Computed values

Crystal	Symmetry	Theory	Remark	Energy of mixing from Ca3WO6 and Pb3WO6 in the C2/m structure [meV/atom]
Ca2PbWO6	C2/m, #12	DFT-LDA	doubtful: it includes the strain energy of another functional's geometry	58.15